clean copper (111) surface, reaction [C4H10N]* + HfCp(NMe2)3 → NMe2* + [C4H10N]Hf(C5H5)(NMe2)2 (HfCp(NMe2)3 = (cyclopentadienyl)tris(dimethylamido)hafnium) at a full inhibitor layer of butylamine (bound by BuNH2 → C4H10N* + ½ H2; 6.1 per nm²), less one molecule per cell,, 10 Pa gas pressure, 1.48 nm² cell
functional: transition-state theory on optB88-vdW//r²SCAN+rVV10
remark: not checked against measurements; a higher saddle may lie on the way; an inhibitor lifts off the surface, over an unknown barrier; from a constrained structure, not a true saddle; includes a rearrangement of the surface; the top may be a constrained point on the way into the layer; with estimated vibrations
log10 of the net rate per site in s⁻¹, ignoring competing reactions (150 °C): -24.1
log10 of the net rate per site in s⁻¹, ignoring competing reactions (250 °C): -20.0
log10 of the net rate per site in s⁻¹, ignoring competing reactions (350 °C): -17.2